At the r2SCAN meta-GGA level, trigonal NaScTe<sub>2</sub> (sodium scandium telluride) [P-3m1] shows a formation energy per atom of -1.42 eV atom⁻¹.
At the WC level, orthorhombic strontium carbonate [Imm2] shows a formation energy per atom of -2.30 eV atom⁻¹. In the lab, SrCO3 (Pnma) shows a formation enthalpy of -1220.1 kJ/mol (298 K).
According to DFT-LDA, trigonal InGa<sub>2</sub>Al<sub>3</sub>P<sub>6</sub> (indium gallium aluminum phosphide) [P3m1] (remark: doubtful: it includes the strain energy of another functional's geometry) has a formation energy per atom of -0.45 eV atom⁻¹.
At the r²SCAN-L level, tetragonal LaCuNiP<sub>2</sub> (lanthanum copper nickel phosphide) [I-4m2] shows a formation energy per atom of -0.89 eV atom⁻¹.
At the r2SCAN meta-GGA level, tetragonal LaY<sub>3</sub>Ag<sub>2</sub> intermetallic [P4/mmm] shows a formation energy per atom of -0.21 eV atom⁻¹.
At the PET-MAD-S 1.6+D3(BJ) (machine-learned potential) level, monoclinic ClCsF<sub>2</sub> [C2/m] shows a formation energy per atom of -1.86 eV atom⁻¹.
According to DFT-LDA, hexagonal SrInSn intermetallic [P6<sub>3</sub>mc] (remark: doubtful: it includes the strain energy of another functional's geometry) has a formation energy per atom of -0.50 eV atom⁻¹.
At the LAK level, trigonal Ge<sub>2</sub>PbSnTe<sub>6</sub> [P312] (remark: doubtful: it includes the strain energy of another functional's geometry) shows a formation energy per atom of -0.13 eV atom⁻¹.
At the DFT (PBEsol) level, CaBr2Cl2 [P-1] shows a formation energy per atom of -1.46 eV atom⁻¹.
According to PET-OMAD-S (machine-learned potential), CsGaTe2 [C2] has a formation energy per atom of -0.67 eV atom⁻¹.
According to rev-vdW-DF2, tetragonal Mg<sub>2</sub>HgN<sub>2</sub> (magnesium mercury nitride) [I4/mmm] (remark: doubtful: it includes the strain energy of another functional's geometry) has a formation energy per atom of -0.35 eV atom⁻¹.
According to PET-OMat-S (machine-learned potential), orthorhombic W<sub>5</sub>Cu intermetallic [Cmmm] has a formation energy per atom of 0.27 eV atom⁻¹.
According to WC, orthorhombic KLi<sub>2</sub>Bi intermetallic [Pmmn] has a formation energy per atom of -0.53 eV atom⁻¹.
According to r²SCAN+SOC, orthorhombic Cu<sub>2</sub>S<sub>2</sub>Se<sub>2</sub>TiZn [Fmm2] has a formation energy per atom of -0.82 eV atom⁻¹.
At the DFT (PBEsol) level, orthorhombic Sc<sub>2</sub>Ni<sub>2</sub>Sn intermetallic [Cmmm] shows a formation energy per atom of -0.64 eV atom⁻¹.
According to DFT-LDA, HfRhNiSn [F-43m] has a formation energy per atom of -0.65 eV atom⁻¹.
At the PBEsol+D3(BJ) level, rhombohedral CdS<sub>3</sub>Se<sub>2</sub>Zn<sub>4</sub> [R3m] shows a formation energy per atom of -0.70 eV atom⁻¹.
According to N12, MgZn5Se6 [P3m1] (remark: doubtful: it includes the strain energy of another functional's geometry) has a formation energy per atom of -0.70 eV atom⁻¹.
At the PET-OMAD-S (machine-learned potential) level, Nb2V3Zn [Amm2] shows a formation energy per atom of 0.05 eV atom⁻¹.
According to r2SCAN meta-GGA, A15 Nb<sub>3</sub>Pt [Pm-3n] has a formation energy per atom of -0.46 eV atom⁻¹.
At the DFT-LDA level, trigonal Mo<sub>2</sub>S<sub>7</sub>SeW<sub>2</sub> [P3m1] (remark: doubtful: it includes the strain energy of another functional's geometry) shows a formation energy per atom of -1.02 eV atom⁻¹.
At the r²SCAN+D4 level, orthorhombic AlGaS<sub>2</sub>Se<sub>2</sub>Sr [Ama2] shows a formation energy per atom of -1.47 eV atom⁻¹.
According to vdW-DF2, Ti4RuIrSi4 [C2/m] has a formation energy per atom of -0.51 eV atom⁻¹.
At the HSE06 hybrid DFT level, monoclinic Na<sub>2</sub>AuCoO<sub>4</sub> (sodium gold cobalt oxide) [Cm] shows a formation energy per atom of -1.08 eV atom⁻¹.